Computed values

When YZrSnC (space group P63mc) is calculated with MACE-MPA-0 (machine-learned potential), the elastic stiffness coefficient c44 is 48.22 GPa, the VRH Poisson's ratio is 0.235, the aggregate compressional wave velocity V_P is 4.810 km s⁻¹, the polycrystalline transverse sound velocity is 2.830 km s⁻¹ and the Debye temperature from elastic constants is 344.8 K.
When YZnAs (space group P-6m2) is calculated with LDA, the average volume per atom is 18.7 Å³ per atom.